DFT results

* (0001)-oriented α-Al₂O₃ with its surface hydroxylated to 15.3 bridging OH per nm², C atom (in a molecule with no bond to the surface; bonded to 3 H and N; one of 2 alike) of intact adsorbed SiMe3(NMe2), areal coverage of 0.73 per square nanometer: HSE06 ΔSCF on r2SCAN+rVV10 geometries (remark: not checked against measurements) C 1s core-level shift relative to C bonded to 3 H and one N in gas-phase SiMe3(NMe2) -0.74 eV
* bare monoclinic ZrO2(-111), C atom (bonded to N and 3 C; one of 2 alike) of intact adsorbed SiH2(NHtBu)2, coverage 0.75 per nm²: HSE06 ΔSCF on r2SCAN+rVV10 geometries (remark: not checked against measurements) core-level C 1s binding-energy shift (relative to C bonded to N and 3 C in gaseous SiH2(NHtBu)2) -0.34 eV
* 4H-SiC, silicon–silicon defect pair (Si_{C}–Si_{C}), 4H polytype, charge 0, on the C site with 4 Si at 1.89 Å and the C site with 4 Si at 1.88 to 1.90 Å, atom: C with 4 Si at 1.86 to 1.89 Å, 5.4 Å from the defect: PBEsol ΔSCF on r2SCAN geometries (remark: such values missed their lab check) C 1s XPS chemical shift vs. the equivalent site in the defect-free crystal -0.13 eV, C 1s binding energy minus its site-averaged value in the defect-free lattice -0.10 eV
* SiO₂/4H-SiC (polar faces), C atom (bonded to 3 C at 1.55 to 1.57 Å; 0.5 Å from the defect's centre; 6.6 Å into the 4H-SiC from the interface at the C face (000-1) of 4H-SiC) at a Si vacancy (charge +1; spin moment 1 μB; 6.4 Å into the 4H-SiC from the interface at the C face (000-1) of 4H-SiC) in a stack: HSE06 ΔSCF (remark: atoms' shifts narrowly missed their lab check; one small model of the interface; the mean of any spin-split line; atoms move off their sites) C 1s CLS vs. the mean BE inside defect-free 4H-SiC 2.63 eV
* bare (111)-oriented aluminum surface, C atom (in C12H10Co2O6; bonded to 2 C and 2 Co) of reacted dicobalt hexacarbonyl tert-butylacetylene (rearranged), areal coverage of 0.91 per square nanometer: r2SCAN ΔSCF on r2SCAN+rVV10 geometries (remark: not checked against measurements; other products may be lower; a charge-transfer final state, so the main line may lie higher) core-level C 1s binding-energy shift (relative to C bonded to 2 C and 2 Co in gaseous CCTBA, after adding the adsorbate-free surface's work function) -2.15 eV, final-state (screening) part of the C 1s shift (relative to C bonded to 2 C and 2 Co in gaseous CCTBA, after adding the adsorbate-free surface's work function) -1.88 eV
* bare β-Si₃N₄ (0001) surface, C atom (in C10H29N5Ta; bonded to 3 H and N; C-N 1.46 Å; one of 7 alike) of reacted Ta(NMe2)5 (split into C8H23N4Ta (on N and Si), H (on N) and C2H6N (on Si)), areal coverage of 0.67 per square nanometer: r2SCAN ΔSCF on r2SCAN+rVV10 geometries (remark: not checked against measurements; the surface is metastable, as it has a lower form; other products may be lower) ΔEB(C 1s) relative to C bonded to 3 H and N in the free Ta(NMe2)5 molecule 0.85 eV, initial-state part of the C 1s shift (relative to C bonded to 3 H and N in gaseous Ta(NMe2)5) 1.90 eV, final-state (screening) part of the C 1s shift (relative to C bonded to 3 H and N in gaseous Ta(NMe2)5) -1.05 eV
* amorphous SiO₂ surface at a coverage of 4.1 OH per nm², C atom (in a molecule with no bond to the surface; bonded to N and 3 C) of intact adsorbed tBuNH2, areal coverage of 0.69 per square nanometer: HSE06 ΔSCF on r2SCAN+rVV10 geometries (remark: not checked against measurements; one small patch, and a learned potential made the glass; the surface is metastable, as it has a lower form; at best metastable, as a reacted form is lower) core-level C 1s binding-energy shift (relative to C bonded to N and 3 C in gaseous tBuNH2) -0.03 eV
* diamond (C), carbon–sulfur defect pair (Cᵢ–S_{C}), charge +2, atom: C with 3 C at 1.52 to 1.54 Å and 1 S at 1.71 Å, 1.7 Å from the defect: HSE06 ΔSCF on r2SCAN geometries (remark: such values missed their lab check; one k-point can split like atoms by about 0.3 eV) C 1s BE shift vs. pristine crystal 2.27 eV
* bare (0001)-oriented ruthenium surface, C atom (bonded to O and S) of intact adsorbed COS, areal coverage of 0.99 per square nanometer: RPBE ΔSCF on r2SCAN+rVV10 geometries (remark: not checked against measurements; at best metastable, as a reacted form is lower) C 1s BE shift (adsorbate-free surface WF added, ref. C bound to O and S in COS gas) -3.59 eV
* F/Si(100)-(2×1) (1 ML, one F per dimer atom), C atom (bonded to 3 H and N; C-N 1.47 Å; one of 2 alike) of intact adsorbed ZrCp(NMe2)3, areal coverage of 0.85 per square nanometer: PBEsol ΔSCF on r2SCAN+rVV10 geometries (remark: not checked against measurements; at best metastable, as a reacted form is lower) carbon 1s binding energy minus that of carbon bonded to 3 hydrogen atoms and one nitrogen atom in gaseous ZrCp(NMe2)3 0.41 eV
* HfO₂(1̄11) (monoclinic, hydroxylated, 2.3 terminal OH nm⁻² + 2.3 bridging OH nm⁻²), C atom (bonded to H, 2 C and Hf; one of 5 alike) of intact adsorbed HfCp(NMe2)3, areal coverage of 0.76 per square nanometer: r2SCAN ΔSCF on r2SCAN+rVV10 geometries (remark: not checked against measurements) BE(C 1s) − BE(C 1s of C bonded to H, 2 C and Hf in gaseous HfCp(NMe2)3) 0.04 eV
* bare Cu(111), C atom (bonded to H and 2 C; one of 3 alike) of intact adsorbed benzaldehyde, coverage 1.14 per nm²: PBEsol ΔSCF on r2SCAN+rVV10 geometries (remark: not checked against measurements) core-level C 1s binding-energy shift (relative to C bonded to H and 2 C in gaseous benzaldehyde, a mean over 3 such atoms, after adding the adsorbate-free surface's work function) -1.50 eV